First-principles data

According to MS1, neutral Va$_\text{S}$ in Pd$_3$Sb$_2$S$_2$ (I2$_1$3) (28 atoms per supercell) (remark: doubtful: the cells may differ in a second way, such as a distortion that only some of them made, so their differences needn't come from the stated change) has a DOS within ~0.4 eV of E$_F$ of 0.316 states/eV per atom.
According to r²SCAN, Co$_3$Cr (Pm$\bar{3}$m) has a DOS within ~0.4 eV of E$_F$ of 1.120 states/eV per atom, a spin polarization around the Fermi energy of -13.82 % and a largest single-site spin moment (m$_{max}$) of 1.378 μB.
At the HSE level, neutral B$_\text{i}$ in CuTi$_3$ (Pm$\bar{3}$n) (32 atoms per supercell) shows a DOS within ~0.4 eV of E$_F$ of 0.662 states/eV per atom.
At the r2SCAN+SOC level, In$_\text{Mg}$ (site 2 of 2) in PtMg$_2$Sr (R3m) (In doping level: 6.25%) shows a DOS within ~0.4 eV of E$_F$ of 0.522 states/eV per atom.
At the r2SCAN+D3(BJ) level, Cd$_\text{Ga}$ in GaSc$_3$CN (P$\bar{3}$m1) (on 1 of 6 sublattice sites) shows a DOS within ~0.4 eV of E$_F$ of 0.521 states/eV per atom.
According to rMS-RPBEl, Mo$_\text{Zr}$ (16-fold site) in GaCoZr$_2$ (P2$_1$/m) (on 1 of 16 sublattice sites) (remark: doubtful: the average over energy may be far from the value at the Fermi level itself, and can even change the other way) has a DOS within ~0.4 eV of E$_F$ of 0.804 states/eV per atom.
According to r²SCAN, GaIn$_2$Mg$_3$ (Cmmm) has a DOS within ~0.4 eV of E$_F$ of 0.344 states/eV per atom.
According to r2SCAN+rVV10, Hg substituting for Au in La2Ni4AuSb3 (P-4m2) (1 in 4) has a DOS within ~0.4 eV of E$_F$ of 0.539 states/eV per atom.
According to HSE, neutral B$_\text{i}$ in Y$_6$CaSe$_8$ (Fm$\bar{3}$m) (60 atoms per supercell) (remark: doubtful) has a DOS within ~0.4 eV of E$_F$ of 0.293 states/eV per atom.
According to HSE, Zn substituting for Ge (next to 4 Ge, 1 Nb, 5 Si and 4 Ti) in Ti3NbGe5Si3 (P2) (1 in 15) has a DOS within ~0.4 eV of E$_F$ of 0.265 states/eV per atom.
At the r²SCAN level, Nb$_\text{Hf}$ (site 1 of 2) in Zr$_2$Hf$_4$C$_5$ (R$\bar{3}$m) (on 1 of 12 sublattice sites) shows a DOS within ~0.4 eV of E$_F$ of 0.378 states/eV per atom.
At the HSE level, neutral C$_\text{i}$ in SnHgSr (Cmc2$_1$) (24 atoms per supercell) (remark: doubtful: the cells may differ in a second way, such as a distortion that only some of them made, so their differences needn't come from the stated change) shows a DOS within ~0.4 eV of E$_F$ of 0.234 states/eV per atom.
At the GAM level, Pb$_\text{Ru}$ in Al$_3$Ru$_2$ (I4/mmm) (on 1 of 18 sublattice sites) shows a DOS within ~0.4 eV of E$_F$ of 0.269 states/eV per atom.
According to HSE, Cd$_\text{Zn}$ (next to 2 Ni and 7 Zn) in Zn$_6$Ni (Cmcm) (on 1 of 24 sublattice sites) has a DOS within ~0.4 eV of E$_F$ of 0.214 states/eV per atom.
According to HSE, neutral Rh$_\text{Cu}$ (site 4 of 4) in Cu$_8$Pt$_2$Rh (C2/m) (33 atoms per supercell) has a DOS within ~0.4 eV of E$_F$ of 0.340 states/eV per atom.
At the HSE level, Cd$_\text{In}$ in InPt$_6$W (P4/mmm) (on 1 of 4 sublattice sites) shows a DOS within ~0.4 eV of E$_F$ of 0.438 states/eV per atom.
According to r2SCAN+SOC, As substituting for Sn in Ba2SnBiO6 (Fm-3m) (1 in 4) has a DOS within ~0.4 eV of E$_F$ of 0.069 states/eV per atom.
At the r2SCAN+rVV10 level, neutral Va$_\text{Y}$ in Zn$_3$PdY$_3$Ge$_2$ (P31m) (54 atoms per supercell) shows a DOS within ~0.4 eV of E$_F$ of 0.384 states/eV per atom.
According to r²SCAN, neutral Va$_\text{C}$ in Sn$_2$Si$_5$C (Pm) (32 atoms per supercell) has a DOS within ~0.4 eV of E$_F$ of 0.190 states/eV per atom.
According to HSE, Pb$_\text{Sc}$ in scandium monotelluride (P6$_3$/mmc) (on 1 of 16 sublattice sites) has a DOS within ~0.4 eV of E$_F$ of 0.459 states/eV per atom.
According to r2SCAN+rVV10, neutral Va$_\text{Se}$ (site 5 of 5) in W$_3$NbS$_3$Se$_5$ (Cm) (24 atoms per supercell) has a DOS within ~0.4 eV of E$_F$ of 0.173 states/eV per atom.
At the HISS level, Fe substituting for Pd in Pd2CuAl (I4/mmm) (6.25% Fe) shows a DOS within ~0.4 eV of E$_F$ of 0.218 states/eV per atom, a spin polarization around the Fermi energy of -7.57 %, a cell spin magnetic moment of 2.559 μB and a largest single-site spin moment (m$_{max}$) of 2.885 μB.
According to r²SCAN, Pd$_\text{Co}$ (8-fold site) in Al$_4$Ni$_2$Co$_3$Ru$_3$ (P2/m) (Pd doping level: 11.1%) has a DOS within ~0.4 eV of E$_F$ of 0.759 states/eV per atom, a spin polarization around the Fermi energy of -13.25 %, a cell spin magnetic moment of 9.985 μB and a largest single-site spin moment (m$_{max}$) of 1.389 μB.
According to GGA-PBEsol, Cd$_\text{Sc}$ in MnScAsO (P4/nmm) (on 1 of 8 sublattice sites) has a DOS within ~0.4 eV of E$_F$ of 0.396 states/eV per atom, a spin polarization around the Fermi energy of -39.20 %, a cell spin magnetic moment of 13.16 μB and a largest single-site spin moment (m$_{max}$) of 1.851 μB.
At the OFR2 level, Nb substituting for Hf (8-fold site) in Hf5Sn3 (P63/mcm) (1 in 20) shows a DOS within ~0.4 eV of E$_F$ of 0.602 states/eV per atom.
According to r2SCAN+D3(BJ)-ATM, Ti4NbAl11 (P4mm) has a DOS within ~0.4 eV of E$_F$ of 0.396 states/eV per atom.
At the GGA-PBEsol level, neutral Va$_\text{Pd}$ (next to 8 Pd and 6 Sn) in Sn$_3$Pd$_7$Mn$_2$ (I4/mmm) (24 atoms per supercell) (remark: doubtful: it relaxed to a cell whose proportions differ from the given one's by over 8%) shows a DOS within ~0.4 eV of E$_F$ of 0.493 states/eV per atom, a spin polarization around the Fermi energy of -16.75 %, a cell spin magnetic moment of 16.77 μB and a largest single-site spin moment (m$_{max}$) of 3.971 μB.
At the vdW-DF2 level, Al$_2$GaLa$_5$ (I4/mcm) shows a DOS within ~0.4 eV of E$_F$ of 1.137 states/eV per atom.
At the LDA level, HgCd$_5$O$_6$ (C2/m) (remark: doubtful) shows a DOS within ~0.4 eV of E$_F$ of 0.293 states/eV per atom.
According to AM05, neutral B$_\text{P}$ in Co$_2$LaBP (I4mm) (25 atoms per supercell) has a DOS within ~0.4 eV of E$_F$ of 0.628 states/eV per atom.
At the vdW-DF3-opt1 level, Nb$_3$Si$_2$ (P4/mbm) shows a DOS within ~0.4 eV of E$_F$ of 0.599 states/eV per atom.
According to MS-PBEl, RhMg$_2$ (Cmcm) has a DOS within ~0.4 eV of E$_F$ of 0.292 states/eV per atom.